Calculated properties

| formula | symmetry | case | theory | remark | E_f(q = +2, E_F = E_VBM) [eV] | E_f(q = +1, E_F = E_VBM) [eV] | E_f(q = 0, E_F = E_VBM) [eV] |
|---|---|---|---|---|---|---|---|
| BaAl2Te4 | #125 | Te vacancy (V_Te), under the most favorable growth conditions for the defect | r2SCAN+rVV10 with HSE06 band edges | further charges may be stable | 0.18 | 1.09 | 1.80 |